Computed values

hafnium diboride [P6/mmm], Al diffusion via vacancies, on Hf's site, paired with a vacancy of Hf, rich limits set by the pure elements or spontaneous vacancies, ignoring other compounds by optB86b-vdW on r²SCAN geometries (remark: the same calculation in r2SCAN missed its lab check; may not be converged with the cell's size; an upper bound; a lower path may be missing; diffusion in real samples may be far faster) -> activation energy of diffusion with equilibrium vacancies, Hf-rich 10.08 eV, activation energy of diffusion with equilibrium vacancies, B-rich 6.96 eV
planar-constrained hexagonal h-AlN with 8.33% of the cations replaced by Zn and 8.33% by Sn, stress-free, one quasi-random Al40Zn4Sn4N48 cell by r²SCAN+rVV10 -> mean net Bader charge of Al 2.52 e, mean net Bader charge of Zn 1.15 e, mean net Bader charge of Sn 2.19 e, mean net Bader charge of N -2.38 e